Computed values

Q: What does CCSD(T)//ωB97X-D3(BJ) give for the gas-phase dissociative electron attachment e⁻ + SiMeEt → SiEt⁻ + CH3 (remark: not checked against measurements)?
A: The reaction threshold energy from thermochemistry at 0 K is 2.24 eV.